compound	symmetry	case	theory	remark	result
B1 manganese monoxide	-	Au(Mn), 1 out of 16	DFT (PBE)	not the ground state	DOS within ~0.4 eV of E_F 0.334 states/eV per atom; spin polarization near the Fermi level 26.27 %; total spin magnetic moment of the cell 71.66 Bohr magnetons; maximum site-projected spin moment 4.458 Bohr magnetons
hexagonal CaIn2	P6_3/mmc	neutral V(Ca), calculated in a cell of 36 atoms	TPSS	-	DOS within ~0.4 eV of E_F 0.224 states/eV per atom